According to r2SCAN0, Ca(IO3)2·H2O in P21/c has a theoretical electronic band gap of 6.3 eV.